First-principles data

[SevenNet-l3i5 (machine-learned potential)] Nb2TaCN2 (I4mm, No. 107): VRH shear modulus G = 107.3 GPa, modulus of elasticity (Hill average) = 285.0 GPa, elastic tensor component C11 = 437.9 GPa, elastic tensor component C12 = 274.2 GPa, elastic tensor component C13 = 166.0 GPa, elastic tensor component C33 = 421.9 GPa
[PBE+D3(BJ)] Sr6N2PSb (P4/mmm): computed direct band gap = 0.338 eV